Calculated properties

[SevenNet-l3i5 (machine-learned potential)] monoclinic Mn3Cu11 intermetallic (C2/m): VRH shear modulus G = 38.42 GPa, Hill Young's modulus EH = 103.2 GPa, νH = 0.344, aggregate compressional wave velocity VP = 4.395 km s⁻¹, vt (polycrystal) = 2.146 km s⁻¹, Debye temperature (elastic) = 311.1 K